Calculations on the first transition state of Ga-As bond breaking in the wet etching of GaAs by aqueous OH⁻ (cluster model GaCl2(H2O)-AsH2) (3 further explicit waters, etchant at 1 mol/L, hydrolysis; at this point: Ga-O forms and Ga-As breaks) with B3LYP-D4/C-PCM yield a Ga–As distance to the leaving group of 3.252 Å, a magnitude of the imaginary vibrational frequency of 132 cm⁻¹, an interatomic distance r(Ga-O) for the developing bond of 1.947 Å and a ∠(incoming group···central atom–leaving group) of 81 deg. Calculations on the second intermediate in the aqueous cleavage of the Ga-As bond of Ga(OH)2(H2O)-AsH2 (a cluster model of GaAs) by HF (1 further explicit water, etchant at 1 mol/L, a path on which the metal first binds the new group; at this point: with the bond whole and a new group other than water on the metal) with B3LYP-D4/C-PCM yield a Ga–As distance to the leaving group of 2.480 Å, a length of the new Ga-F bond of 1.832 Å and an angle between the newly bound group and the leaving group at the reaction center of 105 deg.